[r2SCAN] orthorhombic ScRh2B3 (Cmcm, #63): mean Bader basin volume (Sc) = 9.6 Å³, mean Bader basin volume (Rh) = 15.1 Å³, mean Bader basin volume (B) = 8.1 Å³
[r2SCAN] cubic Tb3Os4Ge13 (Pm-3n, #223) (remark: metallic, and in good metals electrons carry most of the heat): bulk over shear modulus = 1.79, longitudinal sound speed = 4.77 km/s, transverse sound speed = 2.70 km/s, mean sound speed = 3.00 km/s, Debye temperature = 338 K, minimum lattice thermal conductivity = 0.81 W/(m K)
[r2SCAN] cubic SrLaAuZn (F-43m, #216): states at Fermi level with spin-orbit coupling = 0.61 per eV per atom
[r2SCAN] BaAu2Zn2In (P-3m1): states at the Fermi level = 0.41 per eV per atom
[r2SCAN] YAgF4 (I41/amd): shear modulus = 28.6 GPa, Young's modulus = 77.7 GPa, Poisson ratio = 0.36, density = 5.35 g/cm³, hydrostatic bulk modulus = 92.0 GPa, universal anisotropy index = 0.24
[r²SCAN+rVV10] monoclinic Na2PmDyTe4 (P2/m, #10): electron density of states mass = 0.99 m_e, effective density of conduction states at 300 K = 2.5e+19 per cm³, distance to the next conduction band = 0.02 eV, hole mass = 0.54 m_e, hole density of states mass = 0.99 m_e, effective density of valence states at 300 K = 2.5e+19 per cm³
[r2SCAN] MoCuAl2 (Cmmm): absorption of a small sphere in water (400 to 700 nm) = 14 μm²/μm³, absorption of a small sphere in water (700 to 1350 nm) = 6.3 μm²/μm³
[r2SCAN] tetragonal Hf5AlSn2 (I4/mcm, #140): electrons per atom (filled shells, Hf 5d) = 3.1, band centre from the Fermi level (filled shells, Hf 5d) = -1.65 eV, electrons per atom (filled shells, Al 3p) = 2.4, band centre from the Fermi level (filled shells, Al 3p) = -2.51 eV, electrons per atom (filled shells, Sn 5s) = 1.2, band centre from the Fermi level (filled shells, Sn 5s) = -8.08 eV
[r2SCAN] monoclinic CeTbEr2N4 (P2/m, #10): formation energy = -1.93 eV per atom
[r2SCAN] hexagonal CeNiP (P6_3/mmc, #194): bulk modulus = 107 GPa
[r2SCAN] orthorhombic Ca2Ir2ZnAl (Ibam, #72): states at the Fermi level = 0.27 per eV per atom
[r2SCAN] orthorhombic SrLaMg4Pt2 (Amm2, #38): mean Bader charge (Sr) = 1.26 e, mean Bader charge (La) = 1.23 e, mean Bader charge (Mg) = 1.04 e, mean Bader charge (Pt) = -3.32 e
[r2SCAN] monoclinic Y3CSe (C2/c, #15): nearest neighbours (Y–C) = 2.40 Å, nearest neighbours (Y–Se) = 2.83 Å
[r2SCAN] Rb2CdSnO4 (I-4): energy above hull = 47 meV/atom, cohesive energy = 3.73 eV/atom, density = 4.99 g/cm³, formation energy with spin-orbit coupling = -1.581 eV/atom
[r2SCAN] Sr2Ga3Al4Sn (P-4m2): states at the Fermi level per eV per atom of its element (Sr 4d) = 0.15, states at the Fermi level per eV per atom of its element (Ga 4s) = 0.042, states at the Fermi level per eV per atom of its element (Ga 4p) = 0.19, states at the Fermi level per eV per atom of its element (Al 3p) = 0.15, states at the Fermi level per eV per atom of its element (Sn 5s) = 0.086, states at the Fermi level per eV per atom of its element (Sn 5p) = 0.17
[r²SCAN with spin–orbit coupling] LiIO3 (P63): valence spin splitting = 22 meV, conduction spin splitting = 460 meV, conduction spin splitting coefficient α = 1.7 eV Å